1. alpha-quartz SiO2 [P3221], P on O's site, charge 0, spin 1/2, about C1 symmetry, nucleus: O with 2 Si at 1.61 Å, 3.08 Å from the atom with the most spin: r2SCAN on HSE06 geometries (remark: in a test radical the isotropic part was over 25% off the all-electron value) isotropic ¹⁷O hyperfine coupling a -15.2 MHz, axial ¹⁷O hyperfine coupling b (A∥ = a + 2b) -3.05 MHz
2. monoclinic hafnium oxide [P2<sub>1</sub>/c], silicon at the hafnium position next to the oxygen vacancy, charge -1, spin 1/2, on the O site with 3 Hf at a mean 2.08 Å, about C1 symmetry, nucleus: O with 1 Si at 1.70 Å and 2 Hf at 2.08 to 2.19 Å, 1.7 Å from the atom with the most spin: PBEsol on HSE06 geometries isotropic ¹⁷O hyperfine coupling a -25.8 MHz, axial ¹⁷O hyperfine coupling b (A∥ = a + 2b) -5.83 MHz, quadrupole coupling eQVzz/h of ¹⁷O -2.83 MHz, net spin on the atom (in its Voronoi cell) 0.041 electrons
3. corundum (alumina), hydrogen in an interstitial position next to hydrogen in an interstitial position, charge +1, spin 1/2, about C1 symmetry, nucleus: O with 4 Al at 1.86 to 2.00 Å and 2 H at 1.99 to 2.12 Å, 2.12 Å from the atom with the most spin: PBEsol on HSE06 geometries (remark: this charge is never the stable one) isotropic ¹⁷O hyperfine coupling a -25.7 MHz, axial ¹⁷O hyperfine coupling b (A∥ = a + 2b) -9.67 MHz, quadrupole coupling eQVzz/h of ¹⁷O 1.90 MHz, net spin on the atom (in its Voronoi cell) 0.056 electrons
4. IGZO [P2/m], nitrogen at the oxygen position next to the oxygen vacancy, Ga and Zn ordered in rows, charge 0, spin 1/2, on the O site with 2 Ga and 2 Zn at a mean 1.99 Å and the O site with 2 Ga and 2 Zn at a mean 2.03 Å, about C1 symmetry, nucleus: O with 2 Ga at 1.88 to 2.07 Å and 2 Zn at 2.02 to 2.04 Å, 2.07 Å from the atom with the most spin: PBEsol on HSE06 geometries (remark: this charge is never the stable one) isotropic ¹⁷O hyperfine coupling a -54.9 MHz, axial ¹⁷O hyperfine coupling b (A∥ = a + 2b) -7.42 MHz, quadrupole coupling eQVzz/h of ¹⁷O 1.91 MHz, net spin on the atom (in its Voronoi cell) 0.057 electrons
5. Si2N2O [Cmc21], vacancy of N next to a vacancy of Si, charge +1, spin 1, about C1 symmetry, nucleus: O with 2 Si at 1.61 to 1.65 Å, 6.53 Å from the atom with the most spin: DD-PBE0 on HSE06 geometries isotropic ¹⁷O hyperfine coupling a -7.63 MHz, axial ¹⁷O hyperfine coupling b (A∥ = a + 2b) -1.48 MHz, quadrupole coupling eQVzz/h of ¹⁷O -5.80 MHz, net spin on the atom (in its Voronoi cell) 0.016 electrons
6. wurtzite zinc oxide [P6<sub>3</sub>mc], gallium at the zinc position next to the zinc vacancy, charge +1, spin 1, about Cs symmetry, nucleus: O with 4 Zn at 1.96 to 1.98 Å, 3.02 Å from the atom with the most spin, mean of 2 alike: r2SCAN on HSE06 geometries (remark: in a test radical the isotropic part was over 25% off the all-electron value) isotropic ¹⁷O hyperfine coupling a -2.15 MHz, axial ¹⁷O hyperfine coupling b (A∥ = a + 2b) -3.47 MHz
7. monoclinic zirconia [P2<sub>1</sub>/c], silicon at the zirconium position, charge -1, spin 1/2, about C1 symmetry, nucleus: O with 3 Zr at 2.08 to 2.18 Å, 2.69 Å from the atom with the most spin: PBEsol on HSE06 geometries isotropic ¹⁷O hyperfine coupling a -22.0 MHz, axial ¹⁷O hyperfine coupling b (A∥ = a + 2b) -2.93 MHz, quadrupole coupling eQVzz/h of ¹⁷O 0.75 MHz, net spin on the atom (in its Voronoi cell) 0.037 electrons
8. monoclinic gallium oxide, oxygen vacancy, charge +1, spin 1/2, on the O site with 3 Ga at a mean 1.91 Å, about Cs symmetry, nucleus: O with 3 Ga at 1.83 to 1.96 Å, 3.23 Å from the atom with the most spin, mean of 2 alike: r2SCAN on HSE06 geometries (remark: this charge is never the stable one; in a test radical the isotropic part was over 25% off the all-electron value) isotropic ¹⁷O hyperfine coupling a -14.0 MHz, axial ¹⁷O hyperfine coupling b (A∥ = a + 2b) -2.19 MHz
9. rutile SnO2 [P42/mnm], vacancy of Sn, charge -2, spin 1, about Ci symmetry, nucleus: O with 2 Sn at 2.07 to 2.10 Å, with the most spin, mean of 2 alike: PBEsol on HSE06 geometries (remark: this charge is never the stable one) isotropic ¹⁷O hyperfine coupling a -11.6 MHz, axial ¹⁷O hyperfine coupling b (A∥ = a + 2b) -47.7 MHz, quadrupole coupling eQVzz/h of ¹⁷O -8.35 MHz, net spin on the atom (in its Voronoi cell) 0.662 electrons